Calculated properties

With PBEsol, we obtain for CaS3 [Aea2, orthorhombic] (-1.5% biaxial strain in the (001) plane) (remark: without LO-TO splitting) a highest Γ-point phonon frequency of 479 1/cm.